Calculations on MgSe2(110) on hexagonal MoTe2(0001), lattice match 2 with r2SCAN+rVV10 yield a work of interfacial separation of 0.309 J m-2, a closest atomic contact across the interface of 3.02 Å and an interface dipole of 0.288 eV.
Calculations on Pd3B(001) on WB2(0001) with r2SCAN+rVV10 yield a work of interfacial separation of 4.28 J m-2, a closest atomic contact across the interface of 2.16 Å and a Φ(Pd3B) − Φ(WB2) of 0.109 eV.